First-principles data

Within HSE06, Sc at the Si position next to Be at the Si position in 4H-silicon carbide (ground-state configuration in each charge state) (remark: not checked against measurements) is found to have a charge-state -2 relaxation volume, Fermi level pinned to the valence band edge of 7.8 Å^3, a defect relaxation volume in charge state -2 at EF = E_CBM of 7.1 Å^3, a strain derivative of the defect formation energy, dE_f/dε, for biaxial tension in the (001) plane, q = -2, EF at the VBM of -239 meV/%, a strain derivative of the defect formation energy for uniaxial stress along [100] (tensile strain positive), charge state -2, EF at the VBM, minimum over defect orientations of -95 meV/% and a max. dE_f/dε over orientations (uniaxial stress ∥ [100], tensile ε > 0, q = -2, EF = E_VBM) of -93 meV/%.